Simulation summary

## tetragonal Rb2SeO2F4 (space group I4/mmm)
LDA results
volume: 15.3 Å³/atom

## CaSe2 (space group Cmcm)
r2SCAN results
formation energy: -1.34 eV/atom